First-principles data

r2SCAN+D3(BJ) run on ordered SnS0.5Se1.5 in Pc, sheet, 1L finished: mean nearest-neighbour (NN) spacing = 2.644 Å, thickness between the outermost atoms = 3.191 Å, cell length a = 6.544 Å, cell length b = 7.561 Å
DFT-PBEsol run on (010) ordered Na0.5Li0.5S surface in C2/m, slab thickness = 11.4 Å finished: mean nearest-neighbour (NN) spacing = 2.386 Å, slab thickness between the outermost nuclei = 9.313 Å, shortest interatomic contact = 2.120 Å